First-principles data

MACE-MPA-0 (machine-learned potential) predicts that Cd₄Hg₂S₄TeSe (space group P1) (under biaxial strain of +4.5% in the (001) plane) has a V/N of 30.3 Å³/atom.
SCAN+rVV10 predicts that L12 NbRu₃ (uniaxial strain ∥ [001]: +2%) has a V/N of 14.4 Å³/atom.
r2SCAN gives Zr2In (space group I4/mmm) a formation energy of -0.29 eV per atom.
HISS gives CdHgTe₂ (space group R3m) a calculated band-gap energy of 0.87 eV.
r2SCAN predicts that β-TaNO (space group P21/c) (+1.6% biaxial strain in the (010) plane, other dimensions held) has a static dielectric constant ε0 of 26.4.
PET-OMat-S (machine-learned potential) gives Ga₅As₄Sb (space group I-4) an isotropic shear modulus μ (Hill approximation) of 36.79 GPa, a Young's modulus (Voigt–Reuss–Hill average) of 90.35 GPa, an elastic stiffness coefficient c11 of 97.11 GPa, an elastic stiffness coefficient c12 of 30.53 GPa, an elastic stiffness coefficient c13 of 38.24 GPa and an elastic stiffness coefficient c33 of 90.09 GPa.
BLYP predicts that TiZr₂MoN₄ (space group P3m1) (lattice parameters set to TiNb₂MoN₄ values) has a net spin moment of 0.00 Bohr magnetons per atom.
HSE06+D3(BJ) gives Sb₂OS₂ (space group Cmc2₁) a calculated band-gap energy of 1.27 eV.
MS-PBEl predicts that CsRbHfBr4I2 (space group Cm) (remark: doubtful) has an average electron effective mass of 1.98 m_e.
PBEsol predicts that In₂AlBAs₄ (space group Amm2) (at 2 GPa) has a lowest q = 0 optical phonon frequency ν_opt (minus sign if imaginary) of 38.30 cm-1.
PBEsol predicts that MgTiCuIn (space group P4mm) has a room-temperature resistivity of 43.3 micro-ohm cm.
r2SCAN+rVV10 gives InCoCu₂Sn₈ (space group I4/mmm) an average DOS within approximately ±0.4 eV of the Fermi level of 0.505 states/eV per atom.